Crystal & Case & Functional & Result \\
\hline
gaseous SeCl(NCO)⁺ & doublet, cation of: chloro(isocyanato)selenium & ωB97X-D3(BJ) & r(Se-Cl) 2.080 Å; r(Se-N) 1.735 Å; θ_Cl-Se-N 105 degrees \\
gaseous SeCl & name: selenium monochloride & ωB97X-D3(BJ) & r(Se-Cl) 2.116 Å \\
gaseous SeCl(OiPr) & name: chloro(isopropoxo)selenium & ωB97X-D3(BJ) & r(Se-Cl) 2.164 Å; r(Se-O) 1.756 Å; θ_Cl-Se-O 100 degrees \\